First-principles data

r2SCAN predicts that the (010) surface of LiGaS2 (Pca21) (another cut) has a specific surface energy of 0.6 J/m2.

r2SCAN gives a (221)-oriented surface of ordered Ge₀.₅Si₀.₅H (P2₁3) (remark: may be polar) a specific surface energy of 0.7 J/m2.

PBEsol gives a (113)-oriented surface of KSrRhNbO₆ (Fddd) a specific surface energy of 1.1 J/m2.

r2SCAN predicts that a (111)-oriented surface of Ca₃Fe₄Sn₁₃ (Pm3̄n) has a specific surface energy of 0.7 J/m2.

r2SCAN gives the (201) surface of BeB2O4 (Pna21) (remark: may be polar) a specific surface energy of 1.6 J/m2.

r2SCAN+rVV10 gives a (001)-oriented surface of stannite-type Cu₂HgSiTe₄ (remark: may be polar) a specific surface energy of 0.9 J/m2.

r2SCAN gives a (0001)-oriented surface of K₃TlTi₂Nb₂Te₈ (P3̄m1) a specific surface energy of 0.2 J/m2.

r2SCAN predicts that a (102)-oriented surface of Mn₂Pd₆B (P4/mmm) has a specific surface energy of 1.6 J/m2.